Simulation summary

compound & symmetry & system & functional & remark & result \\
\hline
ordered Ta₀.₅Nb₀.₅P & Imm2 & +1% uniaxial strain along [100] & DFT (PBEsol) & doubtful: the k-mesh, or the interpolation on it, may be too coarse; without LO-TO splitting & top zone-centre optical mode 399 cm^-1 \\
ordered Mg₀.₂₅Zn₀.₇₅O & P3m1 & -1% biaxial strain in the (0001) plane & PET-MAD-S 1.6 (machine-learned potential) & - & E(ε) − E(0) 1.645 meV per atom; mean biaxial stress (tension positive) -2.254 GPa \\